Computed values

When La on Zr's site in ZrO2 in P42/nmc (with the pure elements as reservoirs) is calculated with HSE06 (remark: a hybrid suits this metal reservoir poorly; not checked against measurements), the formation energy (E_F = E_g/2) is 1.61 eV, the equilibrium charge state for a mid-gap Fermi level is -1 e and the formation energy (charge -1, Fermi level at VBM) is 4.48 eV.
When the rutile modification of TiO₂ ((101) film strained 25% of the way to the lattice of RhO2, space group P21/c, the ideal rutile cell's axes) is calculated with GGA-PBEsol (remark: the same calculation in r2SCAN+rVV10 missed its lab check; its symmetry isn't settled; r2SCAN+rVV10 missed a lab check of how strain shifts anatase's soft mode; undoped rutile TiO2 comes out much too soft), the a-axis soft-mode frequency is 68 cm⁻¹, the b-axis soft-mode frequency is 98 cm⁻¹, the soft-mode frequency along the c axis is 68 cm⁻¹, the soft-mode fraction of the ionic dielectric constant along a is 0.12, the ratio of the soft-mode dielectric strength to the ionic permittivity along b is 0.96 and the soft-mode dielectric strength normalised to the sum over all polar phonons (E ∥ c) is 0.96.
We ran HSE06 on Ti on W's site beside an adatom of H in free-standing monolayer 2H-WSe2 (remark: the same atoms are lower as another defect; such sites, shapes and spins missed their lab check) and found that its Bader (QTAIM) charge of the Ti atom, q = 0 is 1.56 e, its nearest-neighbour H–Se distance in charge state 0 is 1.61 Å, its Bader (QTAIM) charge of the H atom, q = 0 is -0.08 e, its total spin magnetization for charge state -1 is 0.0 μ_B, its nearest-neighbour Ti–H distance in charge state -1 is 1.87 Å and its Bader (QTAIM) charge of the Ti atom, q = -1 is 1.55 e.
When polar Pca2₁ HfO₂ containing Gd on 12.5% of cation sites together with compensating O-site vacancies on 3.12% of O sites ((111) film at -2% biaxial strain, one quasi-random Hf28Gd4O62 cell, single domain, axis 1 the long one and 3 along the polarization as counted from fluorite) is calculated with LDA (remark: not checked against measurements), the d33,f along the film normal is -1.99 pm/V.
When the reaction Ta(NH3)Br5* → Ta(HBr)(NH2)Br4* on N-terminated ε-TaN(10-11) is calculated with harmonic transition-state theory on optB88-vdW//rev-vdW-DF2 (remark: the same calculation in rev-vdW-DF2 missed its lab check on barriers; the path may rise further; only an estimate, as no saddle converged), the lg(k_fwd/s⁻¹) at 200 °C is 4.4, the lg(k_fwd/s⁻¹) at 300 °C is 5.9 and the lg(k_fwd/s⁻¹) at 400 °C is 7.0.
When the recoil ejection of OH from the surface of hydroxylated monoclinic HfO2(001), with 7.6 bridging OH per nm² (kick along the outward normal to the group OH as a whole, which has 2 O-Hf bonds to the surface and whose O lies 0.51 Å below the highest atom, 1.06 nm² cell at 0 K, one trajectory after a recoil of 7.952 eV) is calculated with r²SCAN molecular dynamics, the OH displacement along the outward normal at t = 56.94 fs is 3.53 Å.
We ran harmonic transition-state theory on r²SCAN+rVV10//rev-vdW-DF2 on the reaction CH* → C* + H* on Si-terminated Mo₅Si₃(110) (remark: the same calculation in rev-vdW-DF2 missed its lab check on barriers) and found that its lg(k_fwd/s⁻¹) at 200 °C is -2.8, its lg(k_fwd/s⁻¹) at 300 °C is 0.0, its lg(k_fwd/s⁻¹) at 400 °C is 1.9 and its lg(k_rev/s⁻¹) at 300 °C, site-normalised, unit coverages is 5.1.
We ran HSE06 on a Gd-on-Y substitution in cubic Y₂O₃ (on the 24d site with 6 O neighbours at a mean 2.28 Å) (remark: this charge state isn't settled) and found that its nearest-neighbour Gd–O distance, charge state +2 is 2.25 Å, its off-center displacement of Gd (charge state +2) is 0.21 Å, its nearest-neighbour Gd–O distance, charge state 0 is 2.29 Å, its off-center displacement of Gd (charge state 0) is 0.01 Å, its nearest-neighbour Gd–O distance, charge state -1 is 2.28 Å and its off-center displacement of Gd (charge state -1) is 0.13 Å.
When the reaction SiH2Cl* → SiH2* + Cl* (decomposition of an adsorbed fragment; the group's Cl moves to a surface Si atom that is two bonds from its site, and its Si atom bonds to a surface Si atom that is two bonds from its site) at the two atoms of one dimer (Si-SiH2Cl and Si-Cl) on otherwise pristine Si(001)-2×1 surface except for one C atom located just underneath the site (2.36 nm² cell) is calculated with HSE06-D3(BJ)//r²SCAN+rVV10 (remark: not checked against measurements), the ΔE_r (product at best site found) is -1.11 eV.
When an O atom (bonded to 3 In and 1 Zn; 2.55 Å from the defect) at interstitial H (charge -1; as a hydroxyl; nearest metals Zn at 2.4 Å, Zn at 2.4 Å, Zn at 2.5 Å, In at 2.8 Å and In at 2.9 Å) in amorphous mixed oxide of indium, gallium and zinc in the atomic proportions 3:1:2 is calculated with LAK on r²SCAN geometries (remark: such values missed their lab check; a learned potential made the glass; metals trap two of the electrons, and in HSE06 such forms are almost never as stable as charge +1; the sign means little, as η is near 1), the ¹⁷O C_Q is -1.23 MHz.
We ran r²SCAN on an O atom (bonded to 2 In and 1 Zn; to 3 In and 1 Zn without the defect; 2.69 Å from the defect) at interstitial H (charge +1; as a hydroxyl; nearest metals Ga at 2.4 Å, In at 2.6 Å, Ga at 2.8 Å, Ga at 2.9 Å and Zn at 3.0 Å) in amorphous-phase InGaZnO₄ (remark: such values missed their lab check; a learned potential made the glass; includes a lasting rearrangement of the glass) and found that its ¹⁷O C_Q is 3.05 MHz and its η (EFG) is 0.01.
When SiHF* → SiF* + H* on the Si-terminated CoSi₂(111) surface is calculated with optB88-vdW//rev-vdW-DF2 (remark: not checked against measurements), the Δ_rE for separately adsorbed species is 0.04 eV.
When P21/c Hf₀.₅Zr₀.₅O₂ co-doped with 6.25% Al and 6.25% Ga on the cation sublattice, charge-compensated by vacancies on 3.12% of O sites (stress-free, one quasi-random Hf14Zr14Al2Ga2O62 cell) is calculated with HSE06 (remark: not checked against measurements), the orientationally averaged ε_∞ is 4.24.
We ran r²SCAN+rVV10 on one Pb adatom on free-standing monolayer h-BN carrying a single Stone-Wales defect (at the transition state for passing through) (remark: the atom heals the defect) and found that its height relative to the layer mid-plane (negative below) is 0.41 Å, its Pb Bader charge is 1.20 e, its Hirshfeld-partitioned spin magnetization on Pb is 0.00 μ_B, its net spin magnetization is 0 μ_B, its shortest Pb–N interatomic distance is 2.04 Å and its energy cost of deforming the sheet is 6.48 eV.
When the I1 stacking fault on (0001) in hexagonal Re in P6₃/mmc, no. 194 is calculated with r²SCAN (remark: rough), the dilatation normal to the fault plane is 0.00 Å.
We ran HSE06 on r²SCAN+rVV10 geometries on polar orthorhombic HfO₂ whose cation sites are 6.25% Al and 6.25% Y, with 3.12% of the O sites vacant to compensate (stress-free, one quasi-random Hf28Al2Y2O62 cell, lowest unconstrained path found for polarization reversal in 32 formula units) (remark: the polar phase is strongly distorted) and found that its calculated band-gap energy (at the transition state) is 5.33 eV.